Calculated properties

* ordered PbSe0.75Te0.25 in P21/m, monoclinic: PET-OMat-S (machine-learned potential) E_f -0.5 eV atom⁻¹
* BaMgGa3 in I-4m2, tetragonal: r²SCAN E_f -0.5 eV atom⁻¹
* CrB-type YGe: PBEsol E_f -1.0 eV atom⁻¹
* Ag3Al2GaS6 in P31m, trigonal: PET-OMAD-S (machine-learned potential) E_f -0.6 eV atom⁻¹
* Ni3In4 in C2/m, monoclinic: WC (remark: doubtful: it includes the strain energy of another functional's geometry) E_f -0.1 eV atom⁻¹
* Sc4Pd2AgIn in R-3m, rhombohedral: HSE06 (remark: doubtful: it includes the strain energy of another functional's geometry) E_f -0.7 eV atom⁻¹
* Ti5Nb in Amm2, orthorhombic: HSE06 (remark: doubtful: it includes the strain energy of another functional's geometry) E_f 0.1 eV atom⁻¹
* YAuSi in P-62m, hexagonal: PBEsol E_f -0.9 eV atom⁻¹
* ScTeSe in Cmcm, orthorhombic: MACE-MPA-0 (machine-learned potential) E_f -1.3 eV atom⁻¹
* ordered CdS0.75Se0.25 in Cm, monoclinic: WC (remark: doubtful: it includes the strain energy of another functional's geometry) E_f -0.6 eV atom⁻¹
* SiSe2 (silicon diselenide) in P21/c, monoclinic: r2SCAN+rVV10 (remark: doubtful: it includes the strain energy of another functional's geometry) E_f -0.5 eV atom⁻¹; vs lab value: SiSe2 (phase not stated): formation enthalpy -177.6 kJ/mol (single crystal, 298.15 K, fluorine combustion calorimetry)
* Rh4P4SeS3 in R3: r²SCAN E_f -0.8 eV atom⁻¹
* Ba6TiO8 in Fm-3m, cubic: PBEsol (remark: doubtful: two programs disagree under PBEsol) E_f -2.8 eV atom⁻¹
* RbLiZnTeS in C2221, orthorhombic: HSE06 E_f -1.1 eV atom⁻¹
* Ce2Ru2Al in Cmce, orthorhombic: HSE06 (remark: doubtful: it includes the strain energy of another functional's geometry) E_f -0.7 eV atom⁻¹
* LaHBr2 in P63/mmc: r2SCAN+D3(BJ) E_f -2.0 eV atom⁻¹
* RuAl2 in I4/mmm, tetragonal: LDA E_f -0.7 eV atom⁻¹
* Mn2Fe3Ni7 in F222, orthorhombic: LDA (remark: doubtful: it includes the strain energy of another functional's geometry) E_f 0.1 eV atom⁻¹
* MgSn5 in P-62m, hexagonal: LDA (remark: doubtful: it includes the strain energy of another functional's geometry) E_f 0.0 eV atom⁻¹
* ZnSn2Bi in R3m, rhombohedral: PET-MAD-S 1.6 (machine-learned potential) E_f 0.2 eV atom⁻¹
* Au5Sn in R32, rhombohedral: vdW-DF3-opt2 E_f 0.0 eV atom⁻¹; vs lab value: formation enthalpy -34.8 kJ/mol (ζ′, hcp)
* HfTiNb2Co2Si4 in Cm: PET-OMat-S (machine-learned potential) E_f -0.8 eV atom⁻¹
* Cu3Au-type TaIr3: LDA (remark: doubtful: it includes the strain energy of another functional's geometry) E_f -0.7 eV atom⁻¹
* Ti2Br4ICl in Pm, monoclinic: r2SCAN+D3(BJ) E_f -1.6 eV atom⁻¹
* H6SeSBr2 in R3m, rhombohedral: LDA (remark: doubtful: it relaxed to a cell whose proportions differ from the given one's by over 8%) E_f -0.4 eV atom⁻¹
* MgRhSi2 in Cmcm, orthorhombic: r²SCAN E_f -0.5 eV atom⁻¹
* orthorhombic copper cadmium germanium selenide: r2SCAN+rVV10 E_f -0.4 eV atom⁻¹
* MgScIr4Ga2 in P4/mmm, tetragonal: LDA E_f -0.7 eV atom⁻¹
* CaMgIn in P-62m: SG4 (remark: doubtful: it includes the strain energy of another functional's geometry) E_f -0.3 eV atom⁻¹
* Sr4PbS5 in I4/mmm, tetragonal: r²SCAN E_f -2.1 eV atom⁻¹
* ZrSn3S4Se4 in C2/m, monoclinic: MS0 (remark: doubtful: it includes the strain energy of another functional's geometry) E_f -0.6 eV atom⁻¹
* Ir2Rh7 in P-31m, trigonal: r2SCAN-L (remark: doubtful: it includes the strain energy of another functional's geometry) E_f 0.0 eV atom⁻¹